Calculated properties

Within HSE06 with spin-orbit coupling where it matters, at 300 K, InTa3O9 (C2/c) is found to have a m*_DOS,e (HSE06) of 3.54 m₀.

Within HSE06 with spin-orbit coupling where it matters, at 300 K, ZnBeSi₂N₄ (#7) is found to have a m*_DOS,e (HSE06) of 0.41 m₀.

Ho₃ScO₆ (#148) was studied in HSE06 with spin-orbit coupling where it matters, at 300 K (remark: without spin-orbit coupling), where its m*_DOS,e (HSE06) equals 0.48 m₀.

Within HSE06 with spin-orbit coupling where it matters, at 300 K, wurtzite carborundum is found to have a m*_DOS,e (HSE06) of 0.56 m₀.

SrSb2O4 (C2/m) (carriers: electrons) was studied in HSE06 with spin-orbit coupling where it matters, at 300 K, where its m*_DOS,e (HSE06) equals 2.07 m₀.

Cu₂CdSiO₄ (#82) was studied in HSE06 with spin-orbit coupling where it matters, at 300 K, where its m*_DOS,e (HSE06) equals 0.44 m₀.

TlAgO₂ (#166) was studied in HSE06 with spin-orbit coupling where it matters, at 300 K, where its m*_DOS,e (HSE06) equals 0.24 m₀.

Within HSE06 with spin-orbit coupling where it matters, at 300 K, calcite-type indium(III) borate (#167) is found to have a m*_DOS,e (HSE06) of 0.46 m₀.

PbSb2O6-type SrSb2O6 (P-31m) was studied in HSE06 with spin-orbit coupling where it matters, at 300 K, where its m*_DOS,e (HSE06) equals 0.42 m₀.

Within HSE06 with spin-orbit coupling where it matters, at 300 K, ordered In₀.₅Ga₁.₅O₃ (#8) is found to have a m*_DOS,e (HSE06) of 0.27 m₀.

Within HSE06 with spin-orbit coupling where it matters, at 300 K, zinc tantalate (#60) is found to have a m*_DOS,e (HSE06) of 3.73 m₀.

Within HSE06 with spin-orbit coupling where it matters, at 300 K, Mg₂PN₃ (#36) is found to have a m*_DOS,e (HSE06) of 0.40 m₀.

α-strontium metatantalate was studied in HSE06 with spin-orbit coupling where it matters, at 300 K, where its m*_DOS,e (HSE06) equals 1.44 m₀.

Within HSE06 with spin-orbit coupling where it matters, at 300 K, InTa₇O₁₉ (#188) is found to have a m*_DOS,e (HSE06) of 2.34 m₀.

Within HSE06 with spin-orbit coupling where it matters, at 300 K, Al₃O₃(PO₄) (#160) is found to have a m*_DOS,e (HSE06) of 0.43 m₀.

Within HSE06 with spin-orbit coupling where it matters, at 300 K, InAsO3 (R3m) is found to have a m*_DOS,e (HSE06) of 0.47 m₀.

Within HSE06 with spin-orbit coupling where it matters, at 300 K, double perovskite Sr₂InTaO₆ is found to have a m*_DOS,e (HSE06) of 0.93 m₀.

Within HSE06 with spin-orbit coupling where it matters, at 300 K, hexagonal YGaO₃ (#185) is found to have a m*_DOS,e (HSE06) of 0.40 m₀.

indium orthovanadate-V was studied in HSE06 with spin-orbit coupling where it matters, at 300 K, where its m*_DOS,e (HSE06) equals 3.58 m₀.

pyrochlore Y2Ge2O7 (Fd-3m) was studied in HSE06 with spin-orbit coupling where it matters, at 300 K, where its m*_DOS,e (HSE06) equals 0.34 m₀.

Within HSE06 with spin-orbit coupling where it matters, at 300 K, CaGe₄O₉ (#150) (carriers: electrons) is found to have a m*_DOS,e (HSE06) of 0.38 m₀.

Sn₃WO₆ (#148) (carriers: electrons) was studied in HSE06 with spin-orbit coupling where it matters, at 300 K, where its m*_DOS,e (HSE06) equals 1.78 m₀.

Within HSE06 with spin-orbit coupling where it matters, at 300 K, zircon-type ScAsO4 (I41/amd) is found to have a m*_DOS,e (HSE06) of 0.54 m₀.